## PtRhAs (#216)
AM05 results
density of states within about 0.2 eV of the Fermi level: 0.756 states/eV per atom
mean Fermi velocity: 3.162 10⁵ m/s
elastic constant C11: 197.9 GPa
elastic constant C12: 217.4 GPa
elastic constant C44: 56.74 GPa

## GaAu$_2$Ba (#166)
HSE06 results
lowest optical phonon at the zone centre (negative if imaginary): 57.90 cm⁻¹

## Ga$_4$AlSr (#191)
GGA-PBEsol results
remark: doubtful
density of states within about 0.2 eV of the Fermi level: 0.351 states/eV per atom

## Al$_4$PtRh$_3$ (#47)
HSE06 results
lowest optical phonon at the zone centre (negative if imaginary): 96.58 cm⁻¹